Computed values

At the SevenNet-l3i5+D3(BJ) (machine-learned potential) level, Ag2Hg6BiSbO12 (R-3) shows a volume of 16 Å³/atom. According to hybrid DFT (HSE06), a (10-11) film of SiO2 (about 14 Å thick, with S for the outermost O) has an ionization energy of 7.2 eV.